Calculated properties

We ran DFT (LDA) on Pb4As2S5Te2 (space group R-3m, no. 166) and found that its energy of formation is -0.5 eV per atom.
We ran DFT-PBE on MgCdZn2Te4 (magnesium cadmium zinc telluride) (space group Pm, no. 6) and found that its energy of formation is -0.5 eV per atom.
When Zr3Sn3C4Ge2 (space group P3m1, no. 156) is calculated with r2SCAN+rVV10 (remark: doubtful: it includes the strain energy of another functional's geometry), the energy of formation is 0.1 eV per atom.
When Cr3Ge2 (chromium germanide) (space group P-6m2, no. 187) is calculated with PET-OMat-S (machine-learned potential), the energy of formation is 0.1 eV per atom.
We ran MACE-MPA-0 (machine-learned potential) on GeZr3O8 (space group P-4m2, no. 115) and found that its energy of formation is -2.9 eV per atom.
When MgCoO2 (magnesium cobalt oxide) (space group R3m, no. 160) is calculated with DFT-PBE (remark: not the ground state), the energy of formation is -1.6 eV per atom.
When CdCu2 (space group I4/mmm) is calculated with DFT-r2SCAN, the energy of formation is 0.1 eV per atom. Experiment gives CdCu2 (MgZn2 type (C14), P63/mmc) a formation enthalpy of -6.4 kJ/mol (298 K).
We ran MACE-MPA-0 (machine-learned potential) on CdMg2Ge3O6 (space group Cm, no. 8) and found that its energy of formation is -1.7 eV per atom.
When Cd2ZnTe3 (cadmium zinc telluride) (space group Cc, no. 9) is calculated with PBE+D3 (remark: doubtful: it includes the strain energy of another functional's geometry), the energy of formation is -0.4 eV per atom.
When ordered Zr0.5Ti0.5N (space group R-3m, no. 166) is calculated with DFT-PBE, the energy of formation is -1.8 eV per atom.
When a free-standing 2D crystal of Zr2N2ClBr is calculated with DFT-r2SCAN (remark: doubtful: it includes the strain energy of another functional's geometry), the energy of formation is -2.1 eV per atom.
When AuInH4 (gold indium hydride) (space group Cmmm, no. 65) is calculated with PBE+D3(BJ), the energy of formation is 0.3 eV per atom.